DFT results

With r2SCAN meta-GGA, we obtain for SnNb2O6 (P-3m1) (at a pressure of 2 GPa) a hole effective mass mh* harmonically averaged over directions of 1.520 mₑ.